First-principles data

LuYO3 [P3m1], +1% biaxial strain in the (0001) plane by PET-OMat-S (machine-learned potential) → energy relative to the unstrained cell 2.373 meV/atom, mean in-plane stress, positive in tension 2.826 GPa
LaTeCl [P4/nmm], -3.6% uniaxial strain along [110] by DFT-PBEsol → energy relative to the unstrained cell 12.93 meV/atom, uniaxial stress, positive in tension -4.326 GPa
In₅Ga₂PAs₆ [R3m], -0.75% isotropic strain within the (0001) plane by SevenNet-0 (machine-learned potential) → energy relative to the unstrained cell 0.893 meV/atom, mean in-plane stress, positive in tension -0.706 GPa
PtNiCu2Al4 [Pmmm], -3% biaxial strain in the (001) plane by PET-OMat-S (machine-learned potential) → energy relative to the unstrained cell 6.337 meV/atom, mean in-plane stress, positive in tension -2.346 GPa
Pd4Se [P-421c], -1% biaxial strain in the (001) plane by PET-OMAD-S (machine-learned potential) → energy relative to the unstrained cell 1.469 meV/atom, mean in-plane stress, positive in tension -1.480 GPa
WMo₃S₃Se₅ [P3m1], +0.8% isotropic strain within the (0001) plane by PET-OMAD-S+D3(BJ) (machine-learned potential) → energy relative to the unstrained cell 1.859 meV/atom, mean in-plane stress, positive in tension 2.059 GPa
InAlP₂ [P4̄m2], -1% [001] uniaxial strain by GFN1-xTB (tight binding) → energy relative to the unstrained cell 0.362 meV/atom, uniaxial stress, positive in tension -0.483 GPa
wüstite (FeO), (001) plane strained biaxially by +1%, remaining dimensions unchanged by SevenNet-0 (machine-learned potential) → energy relative to the unstrained cell 0.888 meV/atom, mean in-plane stress, positive in tension 1.341 GPa
Ba₂TiSnO₆ [P4/mmm], +1.2% [001] uniaxial strain by DFT-PBE → energy relative to the unstrained cell 1.250 meV/atom, uniaxial stress, positive in tension 2.517 GPa
In₃GaAl₂P₆ [P3m1], +3.38% shear, axes [112̄0] and [0001] by PET-OMat-S+D3(BJ) (machine-learned potential) → energy relative to the unstrained cell 2.764 meV/atom, shear stress 1.123 GPa
Bi₂O₂Se [I4/mmm], +3% [001] uniaxial strain by PBE+D3(BJ) → energy relative to the unstrained cell 5.455 meV/atom, uniaxial stress, positive in tension 3.072 GPa
BaGeF₆ [R3̄m], (0001) plane strained biaxially by +2.4%, remaining dimensions unchanged by MACE-MPA-0 (machine-learned potential) → energy relative to the unstrained cell 4.990 meV/atom, mean in-plane stress, positive in tension 2.069 GPa
Cd2ZnSSe2 [Cm], +1% biaxial strain in the (100) plane by SevenNet-0 (machine-learned potential) → energy relative to the unstrained cell 1.032 meV/atom, mean in-plane stress, positive in tension 0.627 GPa
GeSb2Te4, sheet, -1% biaxial strain in its plane by rSCAN → energy relative to the unstrained cell 1.858 meV/atom, mean in-plane stress, positive in tension -1.273 N/m
GeSiO₄ [P4̄2₁m], +0.5% [001] uniaxial strain by rigid-ion Morse (force field) → energy relative to the unstrained cell 0.292 meV/atom, uniaxial stress, positive in tension 2.153 GPa
SiO2 [I-4], +0.75% biaxial strain in the (110) plane by PET-OMAD-S (machine-learned potential) → energy relative to the unstrained cell 0.264 meV/atom, mean in-plane stress, positive in tension 0.375 GPa
CdZnF₄ [Cmmm], -1% [100] uniaxial strain by DFT-PBEsol → energy relative to the unstrained cell 0.582 meV/atom, uniaxial stress, positive in tension -1.109 GPa
InGaN₂ [P4̄m2], +3.6% shear, axes [110] and [001] by PET-OMat-S (machine-learned potential) → energy relative to the unstrained cell 5.772 meV/atom, shear stress 3.726 GPa
TiVGe₄ [F222], -0.8% isotropic strain within the (001) plane by DFT-PBEsol (remark: doubtful) → energy relative to the unstrained cell 1.502 meV/atom
In₇P₅As₂ [R3m], +1.5% isotropic strain within the (0001) plane by GFN1-xTB (tight binding) → energy relative to the unstrained cell 3.990 meV/atom, mean in-plane stress, positive in tension 1.566 GPa
Ba₃ZrTi₂O₉ [P4/mmm], -2.4% isotropic strain within the (001) plane by rigid-ion Morse (force field) → energy relative to the unstrained cell 15.68 meV/atom, mean in-plane stress, positive in tension -8.107 GPa
Ba₂ZrTiO₆ [Fm3̄m], +1% isotropic strain within the (001) plane by DFT-PBEsol → energy relative to the unstrained cell 2.682 meV/atom, mean in-plane stress, positive in tension 3.397 GPa
YRu₃SnSi [P6̄m2], +3.6% isotropic strain within the (0001) plane by PET-OMat-S (machine-learned potential) → energy relative to the unstrained cell 26.74 meV/atom, mean in-plane stress, positive in tension 5.916 GPa
Fe₄Co₃Ni [P4/mmm], +3.38% shear, axes [100] and [001] by PET-OMat-S (machine-learned potential) → energy relative to the unstrained cell 4.530 meV/atom, shear stress 3.759 GPa
FeLa₂BiO₆ [R3̄], -1.6% [11̄00] uniaxial strain by MACE-MPA-0 (machine-learned potential) → energy relative to the unstrained cell 1.329 meV/atom, uniaxial stress, positive in tension -1.749 GPa
Pb2SeTe [R-3m], -1% biaxial strain in the (0001) plane by DFT (LDA) → energy relative to the unstrained cell 1.463 meV/atom, mean in-plane stress, positive in tension -0.803 GPa
Al₄HfZrC₅ [R3m], (0001) plane strained biaxially by +1.5%, remaining dimensions unchanged by PET-OMat-S (machine-learned potential) → energy relative to the unstrained cell 7.912 meV/atom, mean in-plane stress, positive in tension 6.763 GPa
HgZnSSe [R3m], -1% isotropic strain within the (0001) plane by Stillinger-Weber (force field) → energy relative to the unstrained cell 1.784 meV/atom, mean in-plane stress, positive in tension -1.168 GPa
FeAl2F9 [P-3m1], -1% biaxial strain in the (0001) plane by PET-OMat-S (machine-learned potential) → energy relative to the unstrained cell 1.343 meV/atom, mean in-plane stress, positive in tension -1.681 GPa
KLaO2 [R-3m], +3.6% biaxial strain in the (10-10) plane by PET-OMat-S+D3(BJ) (machine-learned potential) → energy relative to the unstrained cell 18.36 meV/atom, mean in-plane stress, positive in tension 4.203 GPa
InGaPAs [R3m], -1% isotropic strain within the (0001) plane by GFN1-xTB (tight binding) → energy relative to the unstrained cell 1.794 meV/atom, mean in-plane stress, positive in tension -1.190 GPa
Pb₄C₃Ge [Amm2], -3% isotropic strain within the (010) plane by PET-MAD-S 1.6 (machine-learned potential) → energy relative to the unstrained cell 15.60 meV/atom, mean in-plane stress, positive in tension -3.850 GPa